At the HISS+SOC level, the (001) surface of IrInO4 (P2/c) (10.6 Å thick layer) (remark: doubtful: it includes the strain energy of another functional's geometry) shows a γ_surf of 1.5 J/m².
According to HSE06, the (10-10) surface of In5AlAs6 (P31m) (19.1 Å film) has a γ_surf of 0.5 J/m².
At the r2SCAN+rVV10 level, the (11-20) surface of TiPdGe (P-6m2) (6.4 Å thick layer) (remark: doubtful: it includes the strain energy of another functional's geometry) shows a γ_surf of 2.0 J/m².
According to r2SCAN+SOC, the (001) surface of Pt4Cu5 (I4/mmm) (5.7 Å thick layer) (remark: doubtful: it includes the strain energy of another functional's geometry) has a γ_surf of 2.0 J/m².
According to r2SCAN+SOC, the (010) surface of Ba2N2F (C2/c) (4.1 Å thick layer) (remark: doubtful: it includes the strain energy of another functional's geometry) has a γ_surf of 0.7 J/m².
At the vdW-DF3-opt2 level, the (100) surface of CdHg2S3 (Imm2) (12.4 Å thick layer) (remark: doubtful: it includes the strain energy of another functional's geometry) shows a γ_surf of 0.4 J/m².
At the HSE12s level, the (001) surface of TiNb4C4 (I4/m) (6.7 Å thick layer) (remark: doubtful: it includes the strain energy of another functional's geometry) shows a γ_surf of 1.9 J/m².
At the PBEsol level, the (110) surface of BaCaZnIn (F-43m) (11.1 Å thick layer) shows a γ_surf of 0.6 J/m².
According to LDA, the (001) surface of ScAg2Zn (Cmcm) (4.6 Å film) (remark: doubtful: it includes the strain energy of another functional's geometry) has a γ_surf of 1.6 J/m².
At the r2SCAN level, the (001) surface of Y6CoCu5 (Immm) (14.4 Å thick layer) shows a γ_surf of 1.1 J/m².
At the HSE06 level, the (010) surface of Ti3VO8 (Immm) (9.7 Å thick layer) (remark: doubtful: it includes the strain energy of another functional's geometry) shows a γ_surf of 0.8 J/m².
According to vdW-DF3-opt1, the (10-10) surface of β-Nb2C (P-31m) (20.2 Å film) (remark: doubtful: it includes the strain energy of another functional's geometry) has a γ_surf of 3.3 J/m².